Computed values

| Compound | Space group | Case | Functional | Remark | Result |
|---|---|---|---|---|---|
| MgIr2Ga2 | P4/mbm | - | PBEsol | - | lowest optical phonon frequency at Γ (imaginary shown as negative) 41.23 cm⁻¹ |
| Cd4Cu3 | I4/mmm | - | PET-MAD-S 1.6 (machine-learned potential) | - | lowest optical phonon frequency at Γ (imaginary shown as negative) 37.81 cm⁻¹ |
| LiAgSc2Se4 | I-4 | - | MACE-MPA-0 (machine-learned potential) | - | lowest optical phonon frequency at Γ (imaginary shown as negative) 33.99 cm⁻¹ |
| Fe7GaN2 | P4/mmm | - | PET-OMat-S (machine-learned potential) | - | lowest optical phonon frequency at Γ (imaginary shown as negative) 86.22 cm⁻¹ |
| PdAuGa2 | P4/mmm | - | SevenNet-l3i5 (machine-learned potential) | doubtful: it relaxed to a cell whose proportions differ from the given one's by over 8% | lowest optical phonon frequency at Γ (imaginary shown as negative) 23.77 cm⁻¹ |
| MnCo2Pb | Fm-3m | - | MACE-MPA-0 (machine-learned potential) | - | lowest optical phonon frequency at Γ (imaginary shown as negative) 171.9 cm⁻¹ |
| TiNb2Si2C5 | P3m1 | - | PET-OMat-S (machine-learned potential) | - | lowest optical phonon frequency at Γ (imaginary shown as negative) 50.52 cm⁻¹ |
| LiInO2 | R-3m | - | SevenNet-l3i5 (machine-learned potential) | - | lowest optical phonon frequency at Γ (imaginary shown as negative) -124.5 cm⁻¹ |
| C5H12N2S | P21/c | - | rVV10 | - | lowest optical phonon frequency at Γ (imaginary shown as negative) 37.57 cm⁻¹ |
| Zr6GaAl | P-6m2 | - | MACE-MPA-0 (machine-learned potential) | - | lowest optical phonon frequency at Γ (imaginary shown as negative) 66.74 cm⁻¹ |
| PdNi3Ge2 | P3m1 | - | PET-OMat-S (machine-learned potential) | - | lowest optical phonon frequency at Γ (imaginary shown as negative) 44.76 cm⁻¹ |
| CaAuGa3 | I4mm | - | r²SCAN | - | lowest optical phonon frequency at Γ (imaginary shown as negative) 67.46 cm⁻¹ |
| Ta2Al3Ti2 | R-3m | - | EAM (force field) | - | lowest optical phonon frequency at Γ (imaginary shown as negative) 73.66 cm⁻¹ |
| Zr2NbCo2 | Immm | - | HISS | - | lowest optical phonon frequency at Γ (imaginary shown as negative) 116.0 cm⁻¹ |
| NbRu5CoAl5 | I-4m2 | - | PBEsol | - | lowest optical phonon frequency at Γ (imaginary shown as negative) 126.7 cm⁻¹ |
| Co3PtAl4 | Pmmm | - | HSE06 | - | lowest optical phonon frequency at Γ (imaginary shown as negative) 128.2 cm⁻¹ |
| Ti2Nb2C3 | R-3m | - | PBEsol | - | lowest optical phonon frequency at Γ (imaginary shown as negative) 115.2 cm⁻¹ |
| C2H5F6N2As | P2_1/c | - | rVV10 | - | lowest optical phonon frequency at Γ (imaginary shown as negative) 33.88 cm⁻¹ |
| Mg4Au3Pb | R-3m | - | PBEsol | - | lowest optical phonon frequency at Γ (imaginary shown as negative) 38.24 cm⁻¹ |
| triclinic tetrathiafulvalene (C6H4S4) | - | - | HSE06+D3(BJ) | doubtful: the cell isn't fully relaxed | lowest optical phonon frequency at Γ (imaginary shown as negative) 22.61 cm⁻¹ |
| TaCu8 | I4/mmm | - | EAM (force field) | - | lowest optical phonon frequency at Γ (imaginary shown as negative) 111.0 cm⁻¹ |
| CrFe5Tl2 | I4/mmm | - | r²SCAN | doubtful | lowest optical phonon frequency at Γ (imaginary shown as negative) -48.96 cm⁻¹ |
| HfZrSi2 | P4/mmm | under uniaxial strain of +3% in the [100] direction | r²SCAN | - | lowest optical phonon frequency at Γ (imaginary shown as negative) 96.36 cm⁻¹ |
| Al2ZrO5 | Cmcm | - | PBEsol | - | lowest optical phonon frequency at Γ (imaginary shown as negative) 68.89 cm⁻¹; ε∞ (isotropic average) 3.705; directionally averaged long-wavelength refractive index 1.925 |